Formula; Space group; System; Method; Result
zinc-blende AsGa; F4̄3m; B-H pair (B_Ga–Hᵢ), charge -1, C3v symmetry, local vibrational mode: the 4th highest of 4; DFT-r2SCAN; "KE(defect B)/KE(mode) 0.85; KE(defect H)/KE(mode) 0.07; kinetic energy distribution (KED) fraction for the most strongly contributing of 3 As atoms located 2.14 Å from the defect B 0.02; mode kinetic energy fraction on As at 2.14 Å from the defect B atom (2nd highest value among 3 such neighbors) 0.02; fraction of the mode's kinetic energy on an As atom 2.14 Å from the defect's B (3rd largest fraction among 3 such atoms) 0.02; tilt of the defect B atom's oscillation direction away from ⟨111⟩ 0 deg"
θ-Al₂O₃; -; Ga-H pair (Ga_Al–Hᵢ), charge +1, C1 symmetry, local vibrational mode: the 2nd highest of 3, a bend or wag of H across its bonds to O and O; DFT-r2SCAN; "KE(defect H)/KE(mode) 0.96; mode kinetic energy fraction on O at 1.09 Å from the defect's H 0.02"
zinc-blende GaP; F4̄3m; Si-Si pair (Si_Ga–Si_Ga), charge +1, C2v symmetry, local vibrational mode: the highest of 6, shared by the defect's Si and Si; DFT-r2SCAN; "mode kinetic energy fraction on the second of the defect's two Si atoms 0.31; mode kinetic energy fraction on one of the two defect Si atoms 0.21; mode KE fraction on one P at 2.28 Å from defect Si (max. of 4 values) 0.14; squared amplitude of the normalized mass-weighted eigenvector on a P atom 2.28 Å from the defect Si, 2nd largest of 4 such values 0.12; 3rd largest fractional contribution to the mode kinetic energy among the 4 P neighbors 2.28 Å away from the Si of the defect 0.09; squared amplitude of the normalized mass-weighted eigenvector on a P atom 2.28 Å from the defect Si, 4th largest of 4 such values 0.09"